clean Cu(111) surface, HfCl4 adsorbed on a full inhibitor layer of pinacolborane (bound by HBpin → BC6H12O2* + ½ H2; 2.7 per nm²), less one molecule per cell,, 1.48 nm² cell | r²SCAN+rVV10 (remark: the inhibitors move aside, over an unknown barrier) | closest approach of the molecule's Hf to any surface Cu atom 2.60 Å | closest approach of the molecule's Cl to any surface Cu atom 2.43 Å | precursor Hf height relative to the top of the undisturbed layer (highest heavy atom) -2.8 Å | Bader charge of the adsorbate -0.35 e